Computed values

With dielectric-dependent range-separated hybrid r2SCAN, we obtain for intralayer interstitial Nb in free-standing monolayer WS₂ (2H phase) a charge state with the lowest formation energy at midgap EF of 0.00 e, an upper end of the range of stable charges of 1 e and a most negative thermodynamically stable charge of -1 e.

Calculations on OH on As's site in free-standing monolayer arsenene (buckled honeycomb) with HSE06 hybrid DFT yield a charge state with the lowest formation energy at midgap EF of 0.00 e, an upper end of the range of stable charges of 0.00 e and a most negative thermodynamically stable charge of -1 e.

With rev-vdW-DF2, we obtain for a single F atom adsorbed on a free-standing 2H-WSe₂ monolayer at +2% biaxial strain a charge state with the lowest formation energy at midgap EF of -1 e.

With HSE06 hybrid DFT, we obtain for the Tiᵢ defect in α-As₂Se₃ (Δμi = 0 for all elements, relative to the elemental phases) (remark: a lower state may be missing; a hybrid suits this metal reservoir poorly; not checked against measurements) a ground-state defect charge for EF − EV = Eg/2 of 2 e.

With rev-vdW-DF2, we obtain for vanadium on Mo's site beside O on Te's site in free-standing monolayer 2H-MoTe2 a charge state with the lowest formation energy at midgap EF of -1 e.

Calculations on Si_Se point defect in suspended monolayer 1T-ZrSe₂ with HSE06 hybrid DFT (remark: a further charge may be stable; a charge is only barely stable) yield a charge state with the lowest formation energy at midgap EF of 2 e, an upper end of the range of stable charges of 2 e and a most negative thermodynamically stable charge of -2 e.

With dielectric-dependent range-separated hybrid r2SCAN, we obtain for W on Se's site in free-standing monolayer 2H-MoSe2 a charge state with the lowest formation energy at midgap EF of 0.00 e, an upper end of the range of stable charges of 1 e and a most negative thermodynamically stable charge of -1 e.

Calculations on isolated K adatom on an unsupported 1T-SnSe₂ monolayer with dielectric-dependent range-separated hybrid r2SCAN yield a charge state with the lowest formation energy at midgap EF of 1 e, an upper end of the range of stable charges of 1 e and a most negative thermodynamically stable charge of 0.00 e.

With rev-vdW-DF2, we obtain for OH on S's site in free-standing monolayer PdS2 (pentagonal) a charge state with the lowest formation energy at midgap EF of 0.00 e.

With dielectric-dependent range-separated hybrid r2SCAN, we obtain for W_int inside the layer in free-standing WSi₂N₄ monolayer a charge state with the lowest formation energy at midgap EF of 0.00 e, an upper end of the range of stable charges of 1 e and a most negative thermodynamically stable charge of -1 e.

With HSE06 hybrid DFT, we obtain for F on As's site in In3AlAs4 (P-43m) (an ordered alloy, with the pure elements as reservoirs) (remark: not checked against measurements) a ground-state defect charge for EF − EV = Eg/2 of 0.00 e.

With dielectric-dependent range-separated hybrid r2SCAN, we obtain for a single Ni atom adsorbed on free-standing puckered GeSe monolayer (remark: a charge is only barely stable) a charge state with the lowest formation energy at midgap EF of 0.00 e, an upper end of the range of stable charges of 2 e and a most negative thermodynamically stable charge of -2 e.